{"formula": "C15 Al2Ca", "case": "neutral oxygen interstitial defect (O_i), cell size N_atoms = 24", "xc": "DFT-PBEsol", "maximum displacement of a host atom from its unrelaxed position [Å]": 0.168}
{"formula": "NbLaBa2O6", "sg": "C2/m, monoclinic", "case": "neutral oxygen self-interstitial (O_i), cell size N_atoms = 30", "xc": "DFT-PBE", "maximum displacement of a host atom from its unrelaxed position [Å]": 0.842}
{"formula": "Al3CuIrMo3", "sg": "P3m1, trigonal", "case": "neutral iridium self-interstitial (Ir_i), cell size N_atoms = 32", "xc": "DFT-PBEsol", "maximum displacement of a host atom from its unrelaxed position [Å]": 2.812}
{"formula": "trigonal tellurium", "case": "neutral oxygen interstitial defect (O_i), cell size N_atoms = 27", "xc": "DFT-PBEsol", "maximum displacement of a host atom from its unrelaxed position [Å]": 0.410}
{"formula": "TiHfPb2O6", "sg": "P4mm, tetragonal", "case": "neutral hafnium self-interstitial (Hf_i), cell size N_atoms = 30", "xc": "DFT-PBE", "maximum displacement of a host atom from its unrelaxed position [Å]": 1.091}
{"formula": "W3Mo2N5", "sg": "P-6m2", "case": "neutral O interstitial, 40-atom cell", "xc": "DFT-PBEsol", "maximum displacement of a host atom from its unrelaxed position [Å]": 0.324}
{"formula": "L12 Pt3V", "case": "neutral boron interstitial defect (B_i), cell size N_atoms = 32", "xc": "DFT-PBE", "maximum displacement of a host atom from its unrelaxed position [Å]": 0.101}
{"formula": "NbTa5N6", "sg": "Cm, monoclinic", "case": "neutral nitrogen self-interstitial (N_i), cell size N_atoms = 24", "xc": "DFT-PBE", "maximum displacement of a host atom from its unrelaxed position [Å]": 0.092}
{"formula": "A-lanthanum sesquioxide", "case": "neutral lanthanum self-interstitial (La_i), cell size N_atoms = 30", "xc": "DFT-PBEsol", "maximum displacement of a host atom from its unrelaxed position [Å]": 0.288}
{"formula": "Ba2MnO3", "sg": "C2/c", "case": "neutral O interstitial, 24-atom cell", "xc": "DFT-PBE", "remark": "not the ground state", "maximum displacement of a host atom from its unrelaxed position [Å]": 1.020}
{"formula": "CdZn3O4", "sg": "P3m1", "case": "neutral Zn interstitial, 32-atom cell", "xc": "DFT-PBEsol", "maximum displacement of a host atom from its unrelaxed position [Å]": 1.252}
{"formula": "Zr2HfN3", "sg": "P-3m1, trigonal", "case": "neutral carbon interstitial defect (C_i), cell size N_atoms = 36", "xc": "DFT-PBE", "maximum displacement of a host atom from its unrelaxed position [Å]": 0.659}
{"formula": "4H-SiC", "sg": "P63mc", "case": "neutral C interstitial, 72-atom cell", "xc": "DFT (r2SCAN)", "maximum displacement of a host atom from its unrelaxed position [Å]": 0.674}
{"formula": "Si4Ge3C", "sg": "P-43m", "case": "neutral Si vacancy, 32-atom cell", "xc": "DFT (LDA)", "maximum displacement of a host atom from its unrelaxed position [Å]": 0.408}
{"formula": "ordered Zr0.5Ti0.5O2", "sg": "I41/a, tetragonal", "case": "neutral oxygen self-interstitial (O_i), cell size N_atoms = 24", "xc": "DFT-PBEsol", "maximum displacement of a host atom from its unrelaxed position [Å]": 0.486}
{"formula": "Al8C3Si3", "sg": "P1, triclinic", "case": "neutral silicon self-interstitial (Si_i), cell size N_atoms = 28", "xc": "DFT-PBEsol", "maximum displacement of a host atom from its unrelaxed position [Å]": 2.102}